Simulation summary

MoCoB [Pnma] by PBEsol -> energy of formation -0.51 eV/atom
Au2Ga2Sn [P63/mmc] by r2SCAN -> energy of formation -0.20 eV/atom
Hf5TlN4 [R-3m] by r2SCAN -> energy of formation -1.51 eV/atom
CuZrSiAs [P4/nmm] by PBEsol -> energy of formation -0.69 eV/atom
AlRu3Gd2 [P6_3/mmc] by r2SCAN -> energy of formation -0.43 eV/atom
In4Pd4Sr3 [I-43m] by r2SCAN -> energy of formation -0.66 eV/atom
monoclinic hafnium molybdate [C2/c] by HSE06 -> energy of formation -2.36 eV/atom
PtNb15C8 [Cm] by r2SCAN -> energy of formation -0.52 eV/atom
IrFeBaAs2 [I-4m2] by r2SCAN -> energy of formation -0.68 eV/atom
YAg16Ga15Te8S24 [P1] by r²SCANh -> energy of formation -0.62 eV/atom
KCd2Sb2 [P4/nmm] by r²SCAN+rVV10 -> energy of formation -0.33 eV/atom
Sn16PdCu12Ca3O48 [Fmm2] by HSE06 -> energy of formation -1.43 eV/atom
FeYSi3 [I4mm] by r2SCAN -> energy of formation -0.48 eV/atom
MnNi4Al3 [R-3m] by r2SCAN -> energy of formation -0.58 eV/atom
germanium ditelluride (GeTe2) [P-3m1] by r²SCAN+rVV10 -> energy of formation 0.05 eV/atom
Ru3Mo [P6_3/mmc] by r2SCAN -> energy of formation -0.05 eV/atom